Simulation summary

We ran r²SCAN on La5Rh3 (P4/ncc) and found that its net spin moment is 0.0 μB/atom.